BeGePAs (R3m), (11-20) surface, 3.8 Å film by LDA → theoretical min. direct gap 1.392 eV
Cu4SO3, sheet by PBE (remark: doubtful: it includes the strain energy of another functional's geometry) → enthalpy of mixing from the two-dimensional end members CuO and CuS of the same structure type 61.59 meV/atom
(100)-oriented tetragonal NbTiO₄ surface (#119), 3.9 Å thin film by HSE03 → theoretical band gap 0.00 eV
(100)-oriented orthorhombic K₂S₃ surface (#36), 3.7 Å thin film by PBE → E_surf 0.25 J m⁻²
(010)-oriented orthorhombic WRuO₄ surface (#65), 3.4 Å thin film by vdW-DF-C09 (remark: doubtful: it includes the strain energy of another functional's geometry) → E_surf 1.20 J m⁻²
In4GaP5 (Imm2), (100) surface, 8.2 Å film by PBEsol+D3(BJ) → VBM depth below vacuum 5.27 eV
(111)-oriented Cu3Au-type PtNi₃ surface, 8.3 Å thin film by LDA → DOS within ~0.2 eV of EF 1.727 states/eV per atom, spin polarisation near the Fermi level -66.88 %, maximum atom-resolved spin moment 0.720 μ_B
(010)-oriented orthorhombic In₂AlP₂Sb surface (#44), 8.6 Å thin film by PBE → conduction band minimum below the vacuum level 4.00 eV
trigonal TiPBr (#156), 2D form, number of layers: 3 by rVV10 (remark: doubtful) → conduction band minimum below the vacuum level 4.34 eV
monoclinic GeSiO₄ (#4), F_O defect (site 1 of 4), sublattice concentration 1/16 by PBE → theoretical maximum gap around the Fermi energy 1.780 eV, theoretical HOMO-LUMO gap 0.726 eV
tetragonal SnSi₂Ge₃ (#119), V_Ge⁰ defect (next to 4 Si), 54-site supercell, all Δμ = 0 relative to the elemental phases by PBEsol (remark: doubtful) → E_form 2.56 eV
orthorhombic InGa₃Sb₄ (#38) by PBEsol+D3 → bulk modulus K 52 GPa
LiSn2As2, (11-20) film, about 8 Å thick by HSE03 → theoretical band gap 0.00 eV
monoclinic MgSiO₃ (#12), V_Mg⁰ defect, 30-atom supercell by PBE+D3(BJ) → net spin magnetization integrated over the cell 2 μ_B, maximum atom-resolved spin moment 0.582 μ_B
monoclinic Ta₂Nb₂Mo₂C₃ (#12) by PET-MAD-S 1.6 (machine-learned potential) → bulk modulus K 234 GPa
(110)-oriented tetragonal AgGaS₂ surface, 7.9 Å thin film by PBE+rVV10L → conduction band minimum below the vacuum level 4.16 eV
TiTaRu2 (P4/mmm), (110) surface, 8.7 Å film by r2SCAN (remark: doubtful) → DOS within ~0.2 eV of EF 0.659 states/eV per atom
(110)-oriented chalcopyrite MgSiN₂ surface, 6.5 Å thin film by HSE06@PBE → conduction band minimum below the vacuum level 2.58 eV
ScHf3N (Cmcm) by LDA (VWN) (remark: doubtful: the average over energy may be far from the value at the Fermi level itself, and can even change the other way) → DOS within ~0.4 eV of EF 0.655 states/eV per atom
(001)-oriented tetragonal FeCo₂ surface (#139), 10.6 Å thin film by PBEsol → DOS within ~0.2 eV of EF 1.285 states/eV per atom, spin polarisation near the Fermi level -70.57 %, maximum atom-resolved spin moment 2.508 μ_B
monoclinic AuAlTe₂ (#8) by PBEsol → length of lattice vector a 7.726 Å, b 4.462 Å, c-axis length 7.457 Å, crystallographic density Dx 6.596 g/cm3, mean nearest-neighbor separation 2.636 Å, average distance between Al and its 4 nearest neighbours 2.721 Å
trigonal Ga₃PAsSb (#156), Sn_Ga defect (next to 1 P and 3 Sb), 16.7% Sn doping by PBE → theoretical HOMO-LUMO gap 0.000 eV
(100)-oriented tetragonal LaCoSi surface (#129), 4.1 Å thin film by vdW-DF-C09 (remark: doubtful: it includes the strain energy of another functional's geometry) → E_surf 1.60 J m⁻²
orthorhombic SnGeO₄ (#65), Fᵢ⁰ defect, 24-atom supercell by PBEsol → net spin magnetization integrated over the cell 1 μ_B, maximum atom-resolved spin moment 0.573 μ_B